{"formula": "bare W(110) surface relative to amorphous SiO2 with 4.1 OH nm⁻²", "case": "initial uptake of HfCl4 after the inhibitor benzaldehyde (100 Pa; a layer with a one-molecule gap in each cell wherever it stays), precursor at 10 Pa", "xc": "transition-state theory on optB88-vdW//r2SCAN+rVV10 (no better than guessing on published processes)", "remark": "r2SCAN+rVV10 missed its lab check on sticking probabilities; first steps on ideal surfaces, not a film's selectivity; one patch of a glass that a learned potential made; the slab has a lower form; this approach missed its lab check on selectivity; uptake on W(110) may be too high", "log10[uptake rate on W(110) / uptake rate on SiO2] at 150 °C": 0.0, "log10[uptake rate on W(110) / uptake rate on SiO2] at 250 °C": 0.0, "log10[uptake rate on W(110) / uptake rate on SiO2] at 350 °C": 0.1}